Calculations on ZnAl2SnN4 in I-42m with DFT-r2SCAN yield a V/N of 11.8 A^3/atom. With DFT-PBEsol, we obtain for monoclinic BaBiO3 in C2/m (ε_[001] = +3%, uniaxial) (remark: doubtful: the gap is so narrow that the bands may be crossed or inverted) a theoretical minimum direct energy gap of 0.871 eV.